RPBE-D3//r2SCAN+rVV10 predicts that BuPO3H2 adsorbed on Si(100)-(2×1), with one Cl on each dimer atom (coverage 0.42 per nm², reacted: 1 of its O on 1 Si, Cl came loose from the slab, and in the surface 1 Si-Cl bond opened) (remark: not checked against measurements; other products may be lower) has a reactive adsorption energy from the gas (negative if exothermic) of -0.39 eV.

RPBE-D3//r2SCAN+rVV10 gives acetic acid adsorbed on fluorinated bixbyite Y2O3(111), with 3.1 bridging F per nm² (coverage 0.52 per nm², reacted: split into C2H3O2 (on Y) and H (on O), 1 O-H bond opened) (remark: not checked against measurements; other products may be lower) a reactive adsorption energy from the gas (negative if exothermic) of -2.24 eV.

RPBE-D3//r2SCAN+rVV10 gives AlMe2Cl adsorbed on α-cristobalite SiO2(101) with 4.9 Cl per nm² (coverage 0.61 per nm², reacted: split into AlCH3Cl2 (with Cl from the surface, on Cl) and CH3 (on Si), 1 Al-C bond opened) (remark: not checked against measurements; counts from the monomer, though the vapour can be largely dimers; other products may be lower) a reactive adsorption energy from the gas (negative if exothermic) of -1.20 eV.

RPBE-D3//r2SCAN+rVV10 gives Zr(NMe2)4 adsorbed on amorphous Al2O3 with 7.2 OH per nm² (coverage 0.45 per nm², reacted: ZrC8H25N4 (with H from the surface, on O)) (remark: not checked against measurements; one small patch, and a learned potential made the glass; the surface is metastable, as it has a lower form; other products may be lower) a reactive adsorption energy from the gas (negative if exothermic) of -2.49 eV.

ωB97M-V//r2SCAN+rVV10 predicts that SiCl4 on the bare GaN(10-10) surface (coverage 1.01 per nm², reacted: split into SiCl3 (on Ga and N) and Cl (on Ga), 1 Si-Cl bond opened) (remark: not checked against measurements; other products may be lower) has a reactive adsorption energy from the gas (negative if exothermic) of -3.20 eV.

RPBE-D3//r2SCAN+rVV10 predicts that HBr(ads) on bare monoclinic-phase ZrO2(-111) (coverage 0.75 per nm², reacted: split into Br (on Zr) and H (on O), 1 Br-H bond opened) (remark: not checked against measurements; other products may be lower) has a reactive adsorption energy from the gas (negative if exothermic) of -1.81 eV.

vdW-DF2 predicts that PCl3 adsorbed on bare CoSi2(111), ending in a Si-Co-Si trilayer (coverage 0.91 per nm², reacted: split into P (on Co and Si), 2 × Cl (on Si) and Cl (on Co and Si), 3 P-Cl bonds opened) (remark: not checked against measurements; other products may be lower) has a reactive adsorption energy from the gas (negative if exothermic) of -2.38 eV.

HSE06-D3//r2SCAN+rVV10 gives InMe3 adsorbed on fluorinated monoclinic HfO2(-111), with 18.3 F per nm² (coverage 0.76 per nm², reacted: split into InC2H6 (on F) and CH3 (on Hf), 1 In-C bond opened) (remark: not checked against measurements; the surface is metastable, as it has a lower form; other products may be lower) a reactive adsorption energy from the gas (negative if exothermic) of -1.66 eV.

RPBE-D3//r2SCAN+rVV10 gives HI on the hydroxylated (001) facet of anatase-phase TiO2 carrying 4.7 terminal OH groups per nm² (coverage 0.78 per nm², reacted: split into I (on Ti) and H (on O), 1 I-H bond opened) (remark: not checked against measurements; the real surface's reconstruction is left out; other products may be lower) a reactive adsorption energy from the gas (negative if exothermic) of -0.69 eV.

rev-vdW-DF2 gives Pt(MeCp)Me3 adsorbed on bare Ru(0001) (coverage 0.99 per nm², reacted: split into PtC2H6 (on Ru), C6H7 (on Ru) and CH3 (on Ru), 6 Pt-C bonds opened) (remark: the same calculation in r2SCAN+rVV10 missed its lab check; other products may be lower) a reactive adsorption energy from the gas (negative if exothermic) of -4.63 eV.

RPBE-D3//r2SCAN+rVV10 gives C2H4 adsorbed on Si0.5Ge0.5(100)-(2×1), with one Cl on each dimer atom (coverage 0.82 per nm², reacted: 1 of its C on 1 Ge, 1 of its C on 1 Si, inserted into a surface bond, and in the surface 1 Ge-Si bond opened) (remark: not checked against measurements; one random arrangement of the alloy; other products may be lower) a reactive adsorption energy from the gas (negative if exothermic) of -0.24 eV.